Calculated properties

surface step Al(C2H5)Cl* → AlCl* + C2H5* on Al-terminated ZrAl3(110) with the D0₂₃ structure by RPBE//rev-vdW-DF2 (remark: this method puts whole depositions too far uphill) => energy of reaction with all species adsorbed separately 0.31 eV
reaction Hf(N(CH3)2)3(NH)* → Hf(N(CH3)2)3N* + H* on Hf/N-terminated HfN(100) by optB88-vdW//rev-vdW-DF2 (remark: this method puts whole depositions too far uphill) => energy of reaction with all species adsorbed separately 0.08 eV
reaction Al(N(CH3)2)2(iPr-amd)* → Al(N(CH3)2)(iPr-amd)* + N(CH3)2* on Al/Cu-terminated η2-CuAl(001) (axes b < c < a), iPr-amd: N,N'-diisopropylacetamidinate by RPBE//rev-vdW-DF2 (remark: this method puts whole depositions too far uphill) => energy of reaction with all species adsorbed separately -0.28 eV
adsorbed Ti(CH3)Cl splitting into adsorbed TiCl and adsorbed CH3 on the Al-terminated (110) facet of Al3Ti, precovered with 5.7 Al(CH3) nm⁻², 1.4 nm² surface supercell by RPBE//rev-vdW-DF2 (remark: this method puts whole depositions too far uphill; the layer rearranges into a lower form than its reference; the layer has a lower arrangement that the search missed; the search may have missed a lower arrangement of the layer) => energy of reaction with all species adsorbed separately -0.05 eV
chlorinated m-HfO2(-111), Cl areal density 9.2 × 10¹⁴ cm⁻², ligand transfer Cl* + Hdmae → dmae* + HCl (dmae = 2-dimethylaminoethoxide), which hands dmae to a top Hf atom (originally bonded to 4 O and 3 Cl), surface unit cell of 1.31 nm² by ωB97M-V//r2SCAN+rVV10 (remark: not checked against measurements; a far lower form of the product probably exists; includes the strain of a crowded layer) => energy of reaction between the separated reactants and the separated products -0.82 eV, reaction energy before product desorption, relative to the separated reactants -1.13 eV, energy of the desorbed gaseous product relative to its adsorbed state 0.31 eV
bare (111) facet of CuO, ligand transfer O* + SF4 → O-SF3* + F*, which hands F to a top Cu atom (originally bonded to 3 O), surface unit cell of 1.39 nm² by RPBE//r2SCAN+rVV10 (remark: not checked against measurements; its electronic state is in doubt; r2SCAN+rVV10 distorts this crystal's cell) => ΔE from the separated reactants to the product -0.03 eV
amorphous Si3N4 with surface concentrations [F] = 4.3 nm⁻² and [NH] = 4.3 nm⁻², etch step (*N)SiF3 + CF4(g) → *N(CF3) + SiF4(g) (CF4 breaking the last Si-N back bond; once the site has reacted with 2 HF), scission of the 1.67 Å bond at the Si with starting bonds Si-F 1.57, 1.58, 1.58 Å and Si-N 1.67 Å, in-plane cell area 1.16 nm² by HSE06-D3(BJ)//r2SCAN+rVV10 (remark: not checked against measurements; its edge-sharing tetrahedra may be unusually reactive; one patch of a glass that a learned potential made; one site of one small amorphous model; the surface is metastable, as it has a lower form) => net energy change from isolated reactants to isolated products -0.40 eV, energy of the adsorbed products relative to the separated reactants -0.71 eV, energy required to desorb the volatile reaction product 0.31 eV
otherwise H-covered 4H-SiC(000-1) with bilayer steps, reaction SiH2Cl* + H* → SiH2* + HCl(g) (elimination from an adsorbed fragment; the group's Cl leaves with the other site's H, and its Si atom bonds to that site) at an atom of a step's edge and a top atom bonded to it (Si-SiH2Cl and C-H), 2.62 nm² cell by r2SCAN+rVV10 (remark: not checked against measurements) => net reaction energy to the desorbed, separated products 3.01 eV, energy of reaction to the adsorbed products (desorption not included) 2.70 eV, energy needed to release the adsorbed product into the gas phase 0.31 eV
2×2-reconstructed InN(0001) with N adatoms and H termination outside the reaction site, reaction OH* + H* → H2O(g) (recombinative desorption) at an adatom and the nearest rest atom (N-H and In-OH), surface cell area 1.30 nm² by r2SCAN+rVV10 (remark: not checked against measurements) => energy of reaction to the adsorbed products (desorption not included) 2.43 eV
a-SiO2 surface, F surface density 4.1 nm⁻², etch step (*O)SiF3 + H(g) → *O• + SiHF3(g) (H• breaking the last Si-O back bond, from the Si side; once the site has reacted with 2 HF), initial bond lengths at one Si site: Si–F 1.56, 1.57, 1.57 Å, Si–O 1.60 Å, cell area 1.45 nm² by RPBE//r2SCAN+rVV10 (remark: not checked against measurements; one patch of a glass that a learned potential made; one site of one small amorphous model; other bonds change too; the surface is metastable, as it has a lower form) => energy of reaction between the separated reactants and the separated products 1.18 eV, reaction energy before product desorption, relative to the separated reactants 1.51 eV, energy of the desorbed gaseous product relative to its adsorbed state -0.33 eV
dissociation of adsorbed HCHO into CH2* and O* on Ru(0001) carrying 0.6 p-cymene per nm², 1.59 nm² cell, cymene: p-cymene by RPBE//rev-vdW-DF2 (remark: not checked against measurements) => energy of reaction with all species adsorbed separately -1.04 eV
AlN(10-10) with each topmost Al capped by one OH and each topmost N by one H, etch step *Al + *OH + HI(g) → *Al-I + H2O(g) (HI turning OH into H2O), 0.93 nm² supercell by rev-vdW-DF2//r2SCAN+rVV10 (remark: not checked against measurements; the surface is metastable, as it has a lower form) => net energy change from isolated reactants to isolated products -0.04 eV, ΔE_rxn (separated reactants → separated products, best site found) -0.04 eV
Cp ligand loss from Al(N(CH3)2)2(Cp)* to give Al(N(CH3)2)2* and adsorbed Cp on the Al/Ru-terminated (110) surface of RuAl by r2SCAN+rVV10//rev-vdW-DF2 (remark: this method puts whole depositions too far uphill; an adsorbate's ring lies on the surface, and has nearly left its metal; the slab's lower magnetic state isn't used) => energy of reaction with all species adsorbed separately 0.11 eV
surface SiH3CH3 splitting into CH3 and SiH3, all adsorbed, on Co/Si-terminated CoSi(100) precovered with 1.9 C5H5 (Cp) per nm², 1.56 nm² surface supercell by RPBE//rev-vdW-DF2 (remark: not checked against measurements; it may split as it lands) => energy of reaction with all species adsorbed separately 0.19 eV
TeO2 glass, reaction Te-O + HF → Te-F + H-O of one molecule with one Te-O bond, one site chosen for a low-lying TS, d(Te–O) = 2.13 Å, ∠Te–O–Te = 112°, 4 O on the attacked Te, 2 Te on the leaving O by r2SCAN+rVV10 (remark: this method missed its lab check on reaction energies; a learned potential made the glass; the molecule splits at another bond first) => energy change on reaction, starting from the free gas and the gas-free glass (negative when favoured) -0.79 eV
the reaction N2O* → NO* + N* on Rh(111) precovered with 3.0 PF3 per nm², 1.01 nm² cell by rev-vdW-DF2 (remark: not checked against measurements) => energy of reaction with all species adsorbed separately -1.90 eV
the reaction Ir(EtCp)(cod)* + H* → Ir(cod)* + EtCpH* on Ir(100), EtCpH: 1-ethylcyclopentadiene, cod: 1,5-cyclooctadiene by rev-vdW-DF2 (remark: this method puts whole depositions too far uphill) => energy of reaction with all species adsorbed separately -3.25 eV
H2O(ads) → OH(ads) + H(ads) on Mo(321) at a Cl precoverage of 7.2 nm⁻², 1.11 nm² surface supercell by RPBE//rev-vdW-DF2 (remark: not checked against measurements) => energy of reaction with all species adsorbed separately -1.11 eV
Ge(111), with one H on each top Ge atom, etch step (*Ge)SiBr3 + Br(g) → *Ge• + SiBr4(g) (Br• breaking the last Si-Ge back bond, from the Si side), 1.25 nm² cell by RPBE//r2SCAN+rVV10 (remark: not checked against measurements; its electronic state is in doubt; without the halogen atom's spin-orbit coupling) => energy of reaction between the separated reactants and the separated products -1.97 eV, reaction energy before product desorption, relative to the separated reactants -1.74 eV
SiH3Cl* → SiH3* + Cl* on Ni/Si-terminated NiSi(111) with 1.7 preadsorbed CH2CHCH2 per nm², 1.16 nm² surface supercell by r2SCAN+rVV10//rev-vdW-DF2 (remark: not checked against measurements) => energy of reaction with all species adsorbed separately -1.32 eV
reaction Al(iPr-amd)Cl2* → Al(iPr-amd)Cl* + Cl* on Al/Cu-terminated θ-CuAl2(101), iPr-amd: N,N'-diisopropylacetamidinate by rev-vdW-DF2 (remark: this method puts whole depositions too far uphill) => energy of reaction with all species adsorbed separately -0.26 eV
bare a-Al2O3, etch step *AlCl + HCl(g) → *AlCl-Cl + H (on 1 Cl) (HCl splitting its H-Cl bond; once the site has reacted with 1 HCl), before the step the site Al has bonds of 1.71, 1.79 and 1.82 (to O) and 2.11 Å (to Cl), 1.11 nm² slab cell by HSE06-D3(BJ)//r2SCAN+rVV10 (remark: not checked against measurements; one patch of a glass that a learned potential made; other bonds change too; the product isn't quite the equation's) => reaction energy ΔEr (product relative to isolated reactants) -0.42 eV
bare SnO2 rutile (110), etch step *Sn + *OH + HBr(g) → *Sn-Br + H2O(g) (HBr turning OH into H2O; once the site has reacted with 1 HBr), 1.29 nm² supercell by r2SCAN+rVV10 (remark: not checked against measurements; sensitive to the slab's thickness) => net energy change from isolated reactants to isolated products 0.97 eV, ΔE_rxn (separated reactants → separated products, best site found) 0.11 eV, energy of the adsorbed products relative to the separated reactants -1.25 eV
otherwise clean GaAs(110), reaction CH3* + H* → CH4(g) (recombinative desorption) at two bonded surface atoms (Al-CH3 and As-H), 1.35 nm² cell by HSE06-D3(BJ)//r2SCAN+rVV10 (remark: not checked against measurements) => net reaction energy to the desorbed, separated products 0.18 eV, energy of reaction to the adsorbed products (desorption not included) -0.07 eV, energy needed to release the adsorbed product into the gas phase 0.25 eV